DFT results

At the HSE06 ΔSCF on r2SCAN+rVV10 geometries level, a surface O atom (bonded to 2 Ga and In, and to In of the adsorbate; 2.7 Å below the adsorbate-free surface's top heavy atom) beside the adsorbed product of the step O-InCl2* + H2O → O-InCl(OH)* + HCl (earlier: InCl3 monomer binds at O-H and loses Cl as HCl) on am-InGaZnO4 with a surface OH concentration of 6.9 per nm² (surface coverage 0.86 nm⁻²) (remark: its lab check passed, but had no case like this; one small patch, and a learned potential made the glass; the surface is metastable, as it has a lower form; the product may have lower forms) shows an E_B(O 1s) (adsorbate-free surface E_vac = 0, calibrated to one experimental line) of 535.25 eV and a ΔE_B(O 1s) relative to the substrate line of 0.71 eV. According to PBEsol ΔSCF on r2SCAN+rVV10 geometries, a surface O atom (bonded to 2 Zr, and to C of the adsorbate; level with the adsorbate-free surface's top heavy atom) beside intact adsorbed CF3COOH on pristine monoclinic ZrO2(-111) (surface coverage 0.75 nm⁻²) (remark: its lab check passed, but had no case like this; at best metastable, as a reacted form is lower; a bond of the surface opens) has an E_B(O 1s) (adsorbate-free surface E_vac = 0, calibrated to one experimental line) of 536.93 eV and a ΔE_B(O 1s) relative to the substrate line of 1.59 eV. According to PBEsol ΔSCF on r2SCAN geometries, an O atom (bonded to 2 Mo at 1.97 to 2.08 Å and 1 La at 2.21 Å; bonded to the added La; 1.3 Å outside the electrode's outer plane) at La on Mo's site (1.6 Å into the amorphous SiO2 from the electrode's outer plane) in a stack of Mo(110)/a-SiO2/Mo(110) stack with 1.8 extra O atoms per nm² (remark: atoms' shifts narrowly missed their lab check; one small model of the interface; the stack has a lower, rebuilt form; includes a wider rearrangement of the stack; atoms move off their sites; the oxide's binding energies are probably too high) has an O 1s CEBE (zero at E_F, scale calibrated to one measured line) of 530.31 eV. At the PBEsol ΔSCF on r2SCAN geometries level, the mean line of the regular O atoms 3 to 5.5 Å from the metal in the amorphous ZrO2 in a stack of amorphous ZrO2 MIM capacitor with Pt(111) electrodes (remark: one small model of the interface; the oxide's binding energies are probably too high) shows an O 1s CEBE (zero at E_F, scale calibrated to one measured line) of 529.35 eV. According to HSE06 ΔSCF on r2SCAN+rVV10 geometries, a surface O atom (bonded to H and Zn, and to Zn of the adsorbate; donating an H bond to O; 0.6 Å above the adsorbate-free surface's top heavy atom; one of 2 alike) beside reacted ZnEt2 (split into C2H5Zn (on O) and C2H5 (on Zn)) on hydroxylated wurtzite ZnO(0001) (5.6 bridging OH/nm²) (surface coverage 0.92 nm⁻²) (remark: its lab check passed, but had no case like this; the slab has an unscreened polarization field; the slab's own field lowers the top's lines by roughly 0.2 eV against the substrate's; other products may be lower) has an E_B(O 1s) (adsorbate-free surface E_vac = 0, calibrated to one experimental line) of 534.27 eV and a ΔE_B(O 1s) relative to the substrate line of 1.15 eV. At the RPBE ΔSCF on r2SCAN+rVV10 geometries level, an O atom (bonded to N, and to W of the surface) of intact adsorbed N2O on bare W(110) slab (surface coverage 0.88 nm⁻²) (remark: its lab check passed, but had no case like this; at best metastable, as a reacted form is lower) shows a binding energy of the O 1s photoemission line (zero at the Fermi level, calibrated using one measured line) of 530.70 eV. At the r2SCAN ΔSCF on r2SCAN+rVV10 geometries level, an O atom (in HMnO; bonded to H and Mn; accepting an H bond from O) of the adsorbed product of the step O-Mn(EtCp)* + H2O → O-Mn(OH)* + EtCpH (earlier: Mn(EtCp)2 binds at O-H and loses EtCp as EtCpH) on (101) face of alpha-cristobalite SiO2 carrying 4.9 hydroxyls per square nanometre as single silanols (surface coverage 0.61 nm⁻²) (remark: its lab check passed, but had no case like this; the product may have lower forms) shows an E_B(O 1s) (adsorbate-free surface E_vac = 0, calibrated to one experimental line) of 537.58 eV, a ΔE_B(O 1s) relative to the substrate line of -0.39 eV, an initial-state term of ΔE_B(O 1s) relative to the substrate line of -0.49 eV and a final-state term of ΔE_B(O 1s) relative to the substrate peak of 0.10 eV. At the HSE06 ΔSCF on r2SCAN+rVV10 geometries level, a surface O atom (bonded to H and Hf, and to Ga of the adsorbate; donating an H bond to O; level with the adsorbate-free surface's top heavy atom) beside intact adsorbed GaCl3 on OH-terminated m-HfO2(-111) (terminal OH: 2.3 nm⁻², bridging OH: 2.3 nm⁻²) (surface coverage 0.76 nm⁻²) (remark: its lab check passed, but had no case like this) shows an E_B(O 1s) (adsorbate-free surface E_vac = 0, calibrated to one experimental line) of 537.10 eV and a ΔE_B(O 1s) relative to the substrate line of 1.91 eV. According to LAK ΔSCF on r2SCAN geometries, an O atom (bonded to 1 Si at 1.70 Å, 2 Hf at 2.19 to 2.28 Å and 1 Zr at 2.33 Å; bonded to the added Si; 4.4 Å into the orthorhombic Hf0.5Zr0.5O2 from the electrode's outer plane that the polarization points towards) at Si on Zr's site (3.5 Å into the orthorhombic Hf0.5Zr0.5O2 from the electrode's outer plane that the polarization points towards) in a stack of orthorhombic Hf0.5Zr0.5O2 between W(001) electrodes with 6.0 more O per nm² (remark: atoms' shifts narrowly missed their lab check; one small model of the interface; the stack has a lower, rebuilt form; atoms move off their sites; the oxide's binding energies are probably too high) has an O 1s CEBE (zero at E_F, scale calibrated to one measured line) of 532.54 eV. At the r2SCAN ΔSCF on r2SCAN+rVV10 geometries level, an O atom (in C10H14CuO4; bonded to C, and to Cu of the surface; one of 2 alike) of the adsorbed product of the step Cu(acac)2 → Cu(acac)* + acac* on bare Cu(111) (coverage 1.14 per nm²) (remark: its lab check passed, but had no case like this; the product may have lower forms) shows a binding energy of the O 1s photoemission line (zero at the Fermi level, calibrated using one measured line) of 530.91 eV. At the RPBE ΔSCF on r2SCAN+rVV10 geometries level, an O atom (in C5O5W; bonded to C; O-C 1.16 Å; one of 4 alike) of reacted W(CO)6 (split into C5O5W (on Pd) and CO (on Pd)) on bare Pd(111) slab (surface coverage 0.95 nm⁻²) (remark: its lab check passed, but had no case like this; other products may be lower) shows a binding energy of the O 1s photoemission line (zero at the Fermi level, calibrated using one measured line) of 531.19 eV. According to RPBE ΔSCF on r2SCAN+rVV10 geometries, an O atom (bonded to C and Ti; one of 2 alike) of intact adsorbed Ti(OiPr)4 on clean C54-TiSi2(001) (surface coverage 0.64 nm⁻²) (remark: its lab check passed, but had no case like this; the thin slab distorts; the surface is metastable, as it has a lower form) has a binding energy of the O 1s photoemission line (zero at the Fermi level, calibrated using one measured line) of 530.76 eV.